First-principles data

Compound  Space group  Theory  Cell volume per atom [Å^3/atom]
AgCuSbO4  P2/c  r²SCAN+rVV10  11.8